Calculated properties

According to PBEsol ΔSCF on r²SCAN+rVV10 geometries, a surface Al atom (bonded to 5 O, and to N of the adsorbate; 1.9 Å below the adsorbate-free surface's top heavy atom) beside reacted Al(NMe2)3 (turned into C6H19AlN3 (with H from the slab, on Al and O)) on amorphous Al2O3 with 7.2 OH groups/nm² (coverage 0.90 per nm²) (remark: its lab check passed, but had no case like this; one small patch, and a learned potential made the glass; the surface is metastable, as it has a lower form; its calibration, in a metal, may not carry over; other products may be lower) has a binding energy Eb of the aluminum 2p3/2 level with respect to the vacuum level of the surface without adsorbates (calibrated to one measured line) of 79.32 eV.